First-principles data

Q: What does SevenNet-0 (machine-learned potential) give for PtNi [Pm-3m, No. 221]?
A: The energy relative to the CuPt-type phase is -27.34 meV/atom.

Q: What does MEAM (force field) give for NiFe [Pm-3m, No. 221]?
A: The energy relative to the CuPt-type phase is 19.59 meV/atom.

Q: What does PBE+D3(BJ) give for CuZn [P4/mmm] (remark: doubtful: it includes the strain energy of another functional's geometry)?
A: The energy relative to the CuPt-type phase is -32.86 meV/atom.

Q: What does DFT-PBEsol give for AlTi [P-6m2, No. 187] (remark: doubtful: it includes the strain energy of another functional's geometry)?
A: The energy relative to the CuPt-type phase is -62.10 meV/atom.